| Crystal | System | Theory | Remark | Result |
|---|---|---|---|---|
| clean Ge(100)-p(2×2) with buckled dimers | C atom (bonded to H, O and 2 C) of intact adsorbed AlMe2(OiPr), areal coverage of 0.78 per square nanometer | r2SCAN+rVV10 | - | bond distance R(C–H) 1.10 Å; bond distance R(C–O) 1.46 Å; bond distance R(C–C) 1.51 Å; z − z(top heavy atom of the adsorbate-free surface) 1.8 Å |
| hydroxylated monoclinic HfO2(-111), with 2.3 terminal OH and 2.3 bridging OH per nm² | C atom (in C12H30N4W; bonded to 3 H and C; 4.7 Å above the adsorbate-free surface's top heavy atom; one of 3 alike) of reacted W(NtBu)2(NMe2)2 (turned into C12H31N4OW (with OH from the slab, on Hf and O)), coverage 0.57 per nm² | r2SCAN+rVV10 | other products may be lower | bond distance R(C–H) 1.09 Å; bond distance R(C–C) 1.54 Å |
| β-Ga$_{2}$O$_{3}$ (010) surface without adsorbates | C atom (in C4H12NSi; bonded to 3 H and N; 2.5 Å above the adsorbate-free surface's top heavy atom) of reacted SiMe2(NMe2)2 (split into C4H12NSi (on Ga and O) and C2H6N (on Ga)), areal coverage of 0.73 per square nanometer | r2SCAN+rVV10 | the surface is metastable, as it has a lower form; other products may be lower | bond distance R(C–H) 1.09 Å; bond distance R(C–N) 1.49 Å |
| (0001) face of beta-Si$_{3}$N$_{4}$ bearing 6.0 OH and 6.0 NH species per square nanometre | C atom (bonded to 3 H and Al; one of 3 alike) of intact adsorbed AlMe3, areal coverage of 0.67 per square nanometer | r2SCAN+rVV10 | the surface is metastable, as it has a lower form | bond distance R(C–H) 1.10 Å; bond distance R(C–Al) 1.98 Å; z − z(top heavy atom of the adsorbate-free surface) 2.0 Å |